NiO₈Cl₂ (R3̄, #148), ultrathin sheet, 2-layer slab by LDA+U -> ionization energy 8.70 eV